Simulation summary

Mn2FeGa (F-43m), (110) surface, 6.0 Å film | DFT-PBEsol (remark: doubtful) | average nearest-neighbor distance ⟨d_NN⟩: 2.380 Å | film thickness (nucleus to nucleus): 4.448 Å | minimum atomic pair distance r_min: 2.329 Å